Simulation summary

Compound, Symmetry, Case, Functional, Result
SnPbSSe, -, isolated sheet, DFT (LDA), lattice parameter along the a axis 4.154 Å; average nearest-neighbour interatomic distance 2.645 Å; z_max − z_min of the atomic positions 2.747 Å; shortest Sn–neighbor distance in the first coordination shell 2.557 Å; maximum first-shell Sn–neighbour separation r_max 2.557 Å
rhombohedral ordered CdSe0.5Te0.5, "R3m, No. 160", +2.4% equibiaxial strain in (0001), DFT-PBE, lattice parameter along the a axis 4.642 Å; lattice parameter c 21.79 Å; theoretical density 5.285 g/cm3; average nearest-neighbour interatomic distance 2.750 Å; shortest Cd–neighbor distance in the first coordination shell 2.684 Å; maximum first-shell Cd–neighbour separation r_max 2.864 Å
Hg2Zn5S6Te, R3m, +1% biaxial strain in the (0001) plane, DFT-PBEsol, lattice parameter along the a axis 3.987 Å; lattice parameter c 68.10 Å; theoretical density 5.569 g/cm3; average nearest-neighbour interatomic distance 2.383 Å; shortest Zn–neighbor distance in the first coordination shell 2.290 Å; maximum first-shell Zn–neighbour separation r_max 2.624 Å
trigonal AuNiPdSn, "P3m1, No. 156", -3% equibiaxial strain in (11-20), DFT-PBEsol, lattice parameter along the a axis 3.950 Å; lattice parameter c 4.978 Å; theoretical density 11.46 g/cm3; average nearest-neighbour interatomic distance 2.481 Å; shortest Au–neighbor distance in the first coordination shell 2.462 Å; maximum first-shell Au–neighbour separation r_max 2.832 Å
orthorhombic WMo6, "Fmmm, No. 69", +0.75% equibiaxial strain in (001), DFT-PBEsol, lattice parameter along the a axis 3.156 Å; length of lattice vector b 4.466 Å; lattice parameter c 30.85 Å; theoretical density 11.60 g/cm3; average nearest-neighbour interatomic distance 2.708 Å; shortest Mo–neighbor distance in the first coordination shell 2.705 Å
ScRuP, P-62m, -, DFT-PBE, lattice parameter along the a axis 6.561 Å; lattice parameter c 3.633 Å; theoretical density 6.511 g/cm3; average nearest-neighbour interatomic distance 2.534 Å; shortest P–neighbor distance in the first coordination shell 2.419 Å; maximum first-shell P–neighbour separation r_max 2.695 Å
SnSi9, I-4m2, +1% uniaxial strain along [001], DFT-PBEsol, lattice parameter along the a axis 3.907 Å; lattice parameter c 28.03 Å; theoretical density 2.884 g/cm3; average nearest-neighbour interatomic distance 2.387 Å; shortest Si–neighbor distance in the first coordination shell 2.363 Å; maximum first-shell Si–neighbour separation r_max 2.541 Å
triclinic Ba3V2MoO9, "P1, No. 1", -, PBE+U, lattice parameter along the a axis 5.790 Å; length of lattice vector b 5.799 Å; lattice parameter c 14.24 Å